Within HSE06, a Si dangling bond (backed by three Si, a model of the Pb1 centre) with added H near the interface of SiO2 on Si(001) (model 2) (1.1 Å into the Si from interface 2) (remark: one site in one model; a lower structure may be missing; this method missed its lab check) is found to have an E_bind (EF at Si VBM, relative to interstitial H at 7.0 Å depth in Si, positive = bound) of 1.82 eV, a hydrogen binding energy relative to its interstitial position 7.0 Å into the silicon (Fermi energy at the centre of the Si band gap, positive if favourable) of 2.44 eV and a hydrogen binding energy relative to its interstitial position 7.0 Å into the silicon (Fermi energy at the conduction-band minimum of Si, positive if favourable) of 2.27 eV.